Cd3Mg2S3Se2 [No. 8]; AM05 (remark: doubtful: it includes the strain energy of another functional's geometry); energy of mixing ΔE_mix (reference states: Mg2Cd3Se5 and Mg2Cd3S5, both in space group Cm): 3.279 meV atom⁻¹